DFT results

We ran r2SCAN on the (10-11) facet of NiGe in P63/mmc, #194 (terminated by a half layer of Ni over Ge) and found that its WF is 4.5 eV.